DFT results

Ti5Sn3O (space group P6_3/mcm), spin-orbit: if heavy; the Boltzmann equation for a metal (r2SCAN, scaled by Ziman's formula, with PBEsol's spin-orbit correction); r2SCAN Ziman electron-phonon resistivity at 77 K, SOC-corrected where applicable 10.86 μΩ cm
AgO2 (space group P-3m1); r2SCAN+rVV10; current spin polarisation (positive for majority spin) 0.00 %; rms Fermi velocity 2.97 10⁵ m/s; minimum plasma frequency over all directions 1.40 eV; resistivity × mean free path (ρλ) 18.8 10⁻¹⁶ Ω m²; (ρλ)_min (best transport axis) 14.1 10⁻¹⁶ Ω m²; resistivity times electron mean free path along the axis where the product is largest 56.9 10⁻¹⁶ Ω m²
Li2Te (space group P4/nmm); hybrid DFT (HSE06); formation energy from the elements -1.11 eV/atom; vs expt.: Li2Te (Fm-3m): formation enthalpy -85 kcal/mol (298 K)
BaCd3Sn4P8 (space group P-4); DFT (r2SCAN); calculated band gap Eg 0.59 eV
HfTa8MoGa2 (space group Cccm), (331) slab; DFT (r2SCAN); γ_surf 2.31 J/m^2
RbAgCdTe2 (space group Pnma), (010) slab; r2SCAN+rVV10; γ_surf 0.38 J/m^2
YTiRuO6 (space group P1); DFT (r2SCAN); formation energy from the elements -2.62 eV/atom
B6As (space group R-3m); DFT (r2SCAN); magnetic moment 0.00 μB per atom
Nb2Se (space group P4/nmm), (001) slab; DFT (r2SCAN); vacuum work function 4.02 eV
HfNb4N (space group P4/nmm), spin-orbit: if heavy; Eliashberg theory (on r2SCAN's linear response, with PBEsol's spin-orbit correction); intrinsic coherence length ξ0 (r²SCAN, SOC-corrected where applicable) 25 nm; relative spread of the superconducting gap over the Fermi surface (r2SCAN, with any SOC correction) 23 %; λep⟨(ħω)²⟩ in r²SCAN, including any correction for spin–orbit coupling 404 meV²
stannite Cu2ZnSiTe4, temperature: 600, bands: hse06, carriers: holes, doping: 19; phonons at Γ and the response to a field (r2SCAN); static permittivity entered in the AMSET transport calculation 12.9; effective polar phonon energy 24 meV
CoOCl (space group Pmmn); r2SCAN+U+rVV10; formation energy from the elements -0.93 eV/atom